r²SCAN, quasi-harmonic to first order predicts that hexagonal Ta₂N (No. 162) has a r2SCAN-calculated average linear thermal expansivity at T = 300 K of 5.0 ppm/°C, an average linear thermal expansion coefficient from 300 to 1000 K calculated with r2SCAN of 5.83 ppm/°C, a r2SCAN Grüneisen parameter γ at 300 K of 1.74 and a thermal pressure coefficient αK_T at 300 K calculated with r²SCAN of 4.47 MPa/K. In experiments on Ta2N (P63/mmc), the linear thermal expansion coefficient is 5.2 10⁻⁶/K (293 to 1273 K, bulk material).
r2SCAN gives AlNb₄C₃ MAX phase a mean interband contribution to Im ε between 800 and 2500 nm of 19.6, a mean absorption cross section per unit volume of a small sphere in water at wavelengths from 700 to 1350 nm of 2.5 μm² per μm³ and a mean absorption cross section per unit volume of a small sphere in water at wavelengths from 400 to 700 nm of 9.5 μm² per μm³.
r²SCAN's bands fitted to HSE06's (with spin-orbit coupling) predicts that ordered Mg₂Ge₀.₅Si₀.₅ (No. 166) has an E_CBM − E_VBM of the bands used (HSE06+SOC) of 0.48 eV.
r2SCAN gives Ru₂Sr₃O₉ (No. 2) (remark: the magnetic order is undecided) a magnetization M of 0.0 Bohr magnetons per atom.